Simulation summary

orthorhombic TaNb3N4 [Fmm2, no. 42], B_N (next to 4 Nb and 2 Ta), 12.5% B substitution by PBE -> density of electronic states g(E) within roughly 0.4 eV on either side of the Fermi level 0.349 states/eV per atom
trigonal InGaSb2 [P3m1, no. 156], (11-20) surface, 6.7 Å slab by HSE06 -> E_vac − E_CBM 4.24 eV
orthorhombic CuSn3O4 [Pmm2, no. 25], V_Sn⁰ (site 2 of 2), 32-atom supercell, elemental reference states by r²SCAN (remark: doubtful: it includes the strain energy of another functional's geometry) -> defect formation energy 2.39 eV
monoclinic VSnS4 [P2/m, no. 10], two-dimensional (2D) nanosheet, N = 2 layers by LDA -> density of electronic states g(E) within roughly 0.2 eV on either side of the Fermi level 0.439 states/eV per atom, spin polarization near the Fermi level 38.87 %, highest spin moment of any atom 0.588 μ_B
tetragonal Rb2BrI [P4/mmm, no. 123], (110) surface, 10.6 Å slab by SevenNet-l3i5 (machine-learned potential) -> E_surf 0.05 J/m²
In3Ga2As5 [Cm], (11-20) surface, 8.4 Å film by r²SCAN -> E_vac − E_CBM 3.88 eV
rhombohedral PbCdSeTe [R3m, no. 160], (11-20) surface, 4.2 Å slab by PBEsol -> E_vac − E_CBM 3.53 eV
CrMnTe2 [P-3m1], (10-10) surface, 14.2 Å film by PBE -> net magnetic moment μ 1.88 μ_B/atom
ZrPI, sheet by PBE (remark: doubtful) -> IP 6.49 eV
Ge4H, two-dimensional (2D) nanosheet, H → Cl in the outermost H layer by BLYP (remark: doubtful: the gap is so narrow that the bands may be crossed or inverted) -> calculated minimum direct band gap 0.086 eV
HgMg4ZnS4Se2 [Cm] by r2SCAN+D4 (remark: doubtful: it includes the strain energy of another functional's geometry) -> enthalpy of mixing ΔH_mix from the Cm end members HgZn5S4Se2 and HgMg5S4Se2 12.25 meV atom⁻¹
tetragonal ZrWTe8 [P422, no. 89], (110) surface, 18.3 Å slab by PBEsol -> E_surf 0.27 J/m²